Calculated properties

[vdW-DF2] Cu2ZnSnSeTe3 (space group Cm): V/N = 31.1 Å^3/atom
[DFT-PBEsol] HfTaO4 (space group I41md), on the lattice of HfVO4: density of states within about 0.4 eV of the Fermi energy = 0.424 states/eV per atom
[SCAN] Lu2Pd2Ge (space group Immm) (remark: doubtful: it includes the strain energy of another functional's geometry): formation energy = -0.95 eV/atom
[MS0] CaSn2Te3 (space group P-3m1): CBM effective mass = 0.18 m_0